First-principles data

r²SCAN ΔSCF on r²SCAN+rVV10 geometries predicts that an F atom (bonded to Ta; one of 4 alike) of intact adsorbed TaF5 on Ru(0001) with a quarter monolayer of atomic oxygen adsorbed at hcp hollows in a (2×2) arrangement (coverage 0.99 per nm²) (remark: not checked against measurements) has a F 1s BE shift (adsorbate-free surface's work function added, ref. Ta-bound F in TaF₅ gas, 1.84 Å from its non-H neighbor) of -3.70 eV, an initial-state part of the F 1s shift (relative to F bonded to Ta in gaseous TaF5, 1.84 Å from its heavy neighbour, after adding the adsorbate-free surface's work function) of -1.35 eV and a final-state (screening) part of the F 1s shift (relative to F bonded to Ta in gaseous TaF5, 1.84 Å from its heavy neighbour, after adding the adsorbate-free surface's work function) of -2.35 eV.

PBEsol ΔSCF on r²SCAN+rVV10 geometries predicts that an F atom (in F3Si; bonded to Si; one of 3 alike) of reacted SiF4 (split into F3Si (on Si) and F (on Si)) on bare Si(100) p(2×2) surface with tilted dimers (coverage 0.85 per nm²) (remark: not checked against measurements; other products may be lower) has a ΔE_B(F 1s) relative to Si-bonded F in SiF₄ gas of -2.88 eV.

r²SCAN ΔSCF on r²SCAN+rVV10 geometries gives an F atom (bonded to C; F-C 1.36 Å; one of 4 alike) of intact adsorbed hexafluorobutadiene on hydroxylated monoclinic HfO₂(-111) surface (2.3 terminal OH/nm², 2.3 bridging OH/nm²) (coverage 0.76 per nm²) (remark: not checked against measurements; a bond of the surface opens) a F 1s core-level shift relative to F bonded to C in gas-phase C₄F₆ (heavy-atom neighbor at 1.35 Å) of -2.05 eV, an initial-state part of the F 1s shift (relative to F bonded to C in gaseous C4F6, 1.35 Å from its heavy neighbour) of -0.82 eV and a final-state (screening) part of the F 1s shift (relative to F bonded to C in gaseous C4F6, 1.35 Å from its heavy neighbour) of -1.23 eV.

r²SCAN ΔSCF on r²SCAN+rVV10 geometries gives an F atom (bonded to Sn; accepting 2 H bonds from O; one of 2 alike) of intact adsorbed SnF4 on surface-hydroxylated (0001) α-Al₂O₃ (areal density of bridging OH = 15.3 nm⁻²) (coverage 0.73 per nm²) (remark: not checked against measurements; at best metastable, as a reacted form is lower; a bond of the surface opens) a ΔE_B(F 1s) relative to Sn-bonded F in SnF₄ gas of -4.49 eV, a F 1s CLS in the initial-state approximation, relative to F bonded to Sn in isolated SnF₄ molecules of -3.33 eV and a screening contribution to the F 1s binding energy shift with respect to F bound to Sn in gaseous SnF₄ of -1.16 eV.